First-principles data

According to r2SCAN, an O atom (bonded to 2 In and 1 Ga; 3.70 Å from the defect) at interstitial H (charge -1; as H on metal; nearest metals Ga at 1.8 Å, In at 2.0 Å, Ga at 2.9 Å, In at 2.9 Å and In at 3.0 Å) in amorphous InGaZnO4 (remark: such values missed their lab check; a learned potential made the glass; usually not the lowest form at this charge) has a ¹⁷O quadrupolar coupling constant C_Q of 3.35 MHz and a quadrupolar asymmetry of 0.33.